First-principles data

(2×1)-reconstructed Si(100) surface with each dimer atom capped by one Cl, surface Cl atom (bonded to Sn of the adsorbate; 0.3 Å below the adsorbate-free surface's top heavy atom) beside reacted Sn(NMe2)4 (split into C4H12Cl2N2Sn (with Cl2 from the slab, with no bond to the surface) and 2 × C2H6N (on Si)), adsorbate coverage of 0.85 per nm² | r2SCAN+rVV10 (remark: other products may be lower) | bond length Cl-Sn (to the adsorbate): 2.38 Å
hydroxylated α-Al2O3(0001) surface with 15.3 bridging OH groups per nm², Cl atom (bonded to Sn; accepting an H bond from O; one of 4 alike) of intact adsorbed SnCl4, adsorbate coverage of 0.73 per nm² | r2SCAN+rVV10 (remark: a bond of the surface opens) | bond length Cl-Sn: 2.38 Å | hydrogen-bond length from H to its acceptor (accepted from O): 2.34 Å | height above the adsorbate-free surface's top heavy atom: 3.1 Å